DFT results

crystal; space group; case; observed; method; remark; result
Cd4 S1 Te4 Zn1; No. 160; -0.5% (11-20) biaxial strain; -; Stillinger-Weber (force field); without LO-TO splitting; highest-frequency Γ mode without LO–TO splitting 338 cm-1
Be1 Bi4 Ge2 Zn1; No. 82; -; -; mBEEF; doubtful: it includes the strain energy of another functional's geometry; formation energy from the elements 0.2 eV/atom
Ge4RuP4; P1; -3% biaxial strain in the (001) plane; -; r2SCAN; -; "energy relative to the unstrained structure 25.01 meV/atom; mean in-plane stress (negative in compression) -7.637 GPa"
Ba1 O6 Pb1 Zr2; No. 44; -; -; r2SCAN; -; calculated min. direct gap 4.086 eV
Hf1 S6 Ti1 Zr1; No. 156; under uniaxial strain of -1.5% in the [11-20] direction; -; PBEsol+DMFT; -; "largest paramagnetic-state d-shell local moment at long times 0.000 Bohr magnetons; highest instantaneous on-site magnetic moment of the d electrons 1.416 Bohr magnetons"
Al4 Nb1 Rh2 Ru4 Ti1; No. 12; -; -; PBEsol; -; bulk elastic modulus 227 GPa
Al2 As1 Sb1; No. 122; -; -; PBEsol; -; formation energy from the elements -0.3 eV/atom
Ge3 S2 Se2 Sn1; No. 160; -1.5% (0001) biaxial strain; -; r2SCAN; "doubtful: it relaxed to a cell whose proportions differ from the given one's by over 8%; without LO-TO splitting"; highest-frequency Γ mode without LO–TO splitting 287 cm-1
Ta2Nb2Ru; I4/mmm; -; -; r2SCAN; -; bulk elastic modulus 219 GPa
AuZn2Ge; P63/mmc; -; -; r2SCAN; -; "density ρ 9.547 g/cm³; mean NN distance 2.588 Å; lattice constant a 4.554 Å; c 7.753 Å; average nearest-neighbor distance at the 11-coordinate Au site 2.786 Å"
C3 Hf2 V2; No. 139; -; -; PBEsol+DMFT; -; "largest paramagnetic-state d-shell local moment at long times 0.435 Bohr magnetons; highest instantaneous on-site magnetic moment of the d electrons 1.850 Bohr magnetons; m*/m_band 1.365"
Hg1 K2 Sn1 Te4; No. 121; at the lattice parameters of Rb2HgSnTe4; -; mBJ; -; calculated min. direct gap 1.188 eV
Au1 Pd1 Zr4; No. 65; -; -; HSE06; without LO-TO splitting; highest-frequency Γ mode without LO–TO splitting 231 cm-1
Cd1 Mg2 Se4 Zn1; No. 111; -; -; PBEsol; -; ΘD (elastic) 226.1 K
Ge3As4; Fd-3m; -; -; rev-vdW-DF2; -; calculated band gap 0.0 eV
O4 V1 Y1; No. 63; -; O4 V1 Y1 (I41/amd): band gap 3.8 eV; rSCAN; -; calculated min. direct gap 3.629 eV
Ca4 H1 I1 N2; No. 166; -; -; HSE06; -; lowest ω_opt(Γ) (< 0 if imaginary) 61.93 cm-1
Ag3 In3 Ti2 Zn3 Zr1; No. 35; -; -; PBEsol; -; "density of states within about 0.4 eV of the Fermi energy 0.535 states/eV per atom; GH 43.00 GPa; E_VRH 113.8 GPa; highest Γ-point phonon frequency of the simulation cell 231.6 cm-1; ΔE_mix vs. P4mm TiAgZnIn and P4mm ZrAgZnIn 3.188 meV/atom; Voigt-Reuss-Hill Poisson ratio ν_VRH 0.323"
Ge1 Mo1 O2; No. 12; -; -; rVV10; -; "GH 69.10 GPa; E_VRH 176.5 GPa; highest Γ-point phonon frequency of the simulation cell 551.3 cm-1; Voigt-Reuss-Hill Poisson ratio ν_VRH 0.277; aggregate compressional wave velocity VP 5.808 km/s; polycrystalline transverse sound velocity 3.226 km/s"
KBiSSe; R3m; -; -; M06-2X; -; calculated band gap 4.4 eV
Ga1 Ru1 Sc1; No. 74; -; -; optB88-vdW; doubtful: it includes the strain energy of another functional's geometry; formation energy from the elements -0.6 eV/atom
Ba1 Cu1 Pt1; No. 187; -; -; LDA; -; formation energy from the elements -0.4 eV/atom
C3 N3 Nb4 Ta2; No. 156; -; -; vdW-DF-cx; -; formation energy from the elements -1.0 eV/atom
Bi1 Se3 Sn1; No. 148; -; -; rVV10; without LO-TO splitting; highest-frequency Γ mode without LO–TO splitting 215 cm-1